Simulation summary

Within PBE with spin-orbit coupling, CaIn2As2 (space group R-3m) is found to have an inversion energy at the PBE level (positive for normal, negative for inverted ordering) of -0.29 eV.